Computed values

## intermetallic Zr₄W₃ (P6/mmm)
r²SCAN results
reflectance at 450 nm: 60 %
reflectance at 550 nm: 62 %
reflectance at 633 nm: 61 %
reflectance at 650 nm: 61 %

## Bi2InGaO6 (P21/c)
r²SCAN results
ratio of bulk to shear moduli (K/G): 2.58
longitudinal acoustic velocity: 5.18 km s⁻¹
transverse elastic wave velocity vt: 2.62 km s⁻¹
average elastic wave velocity vm: 2.93 km s⁻¹
Debye temperature: 374 K
minimum lattice thermal conductivity κ_min: 1.1 W m⁻¹ K⁻¹

## intermetallic La₂NiGa₆ (Fm3̄m)
r²SCAN results
DOS at EF: 0.34 per eV per atom

## C13H14N2O2 (P-1)
r2SCAN+rVV10 results
average Bader volume per C atom: 10.0 Å³
average Bader volume per H atom: 6.2 Å³
average Bader volume per O atom: 16.1 Å³
average Bader volume per N atom: 12.6 Å³